Calculated properties

HfTi5C3N3 (Cm) by vdW-DF-cx => density of states within about 0.4 eV of the Fermi level 0.306 states/eV per atom
RuNbB (P-62m, hexagonal), +1.5% axial strain in the [11-20] direction by PBE => mean transverse strain -0.477 %